ZrGeSb in P4/nmm, +1% uniaxial strain along [001] by PBEsol (remark: without LO-TO splitting) -> highest phonon wavenumber at q = 0 (without LO–TO splitting) 217 1/cm
PF5 in P63/mmc, at 1.5 GPa by r2SCAN+D3(BJ) (remark: without LO-TO splitting) -> highest phonon wavenumber at q = 0 (without LO–TO splitting) 1009 1/cm
ordered PtS1.75Te0.25 in R3m by PET-MAD-S 1.6 (machine-learned potential) (remark: without LO-TO splitting) -> highest phonon wavenumber at q = 0 (without LO–TO splitting) 335 1/cm
Sn2GePb5 in Cmm2, ε_biax = +1% in the (001) plane by r²SCAN (remark: without LO-TO splitting) -> highest phonon wavenumber at q = 0 (without LO–TO splitting) 183 1/cm
lithium tetraiodoaluminate (LiAlI4) in I-4, ε_biax = -1.5% in the (100) plane by r²SCAN (remark: without LO-TO splitting) -> highest phonon wavenumber at q = 0 (without LO–TO splitting) 338 1/cm
NbCrCo in Imma by r²SCAN (remark: without LO-TO splitting) -> highest phonon wavenumber at q = 0 (without LO–TO splitting) 326 1/cm
WNb2Al9 in Fmmm by PBEsol (remark: without LO-TO splitting) -> highest phonon wavenumber at q = 0 (without LO–TO splitting) 392 1/cm
MnIn in P6/mmm by r²SCAN (remark: without LO-TO splitting) -> highest phonon wavenumber at q = 0 (without LO–TO splitting) 250 1/cm
BaIrSiO6 in P312, +1% [11-20] uniaxial strain by SevenNet-l3i5 (machine-learned potential) (remark: without LO-TO splitting) -> highest phonon wavenumber at q = 0 (without LO–TO splitting) 696 1/cm
CaZnP in C2/m, +2% [010] uniaxial strain by PBEsol (remark: without LO-TO splitting) -> highest phonon wavenumber at q = 0 (without LO–TO splitting) 286 1/cm
CaAgSCl in R-3m, constrained to the CaAgSeCl lattice by HSE06+D3 (remark: without LO-TO splitting) -> highest phonon wavenumber at q = 0 (without LO–TO splitting) 291 1/cm
Ca2ZnO2Br2 in C2/m by HSE06 (remark: without LO-TO splitting) -> highest phonon wavenumber at q = 0 (without LO–TO splitting) 669 1/cm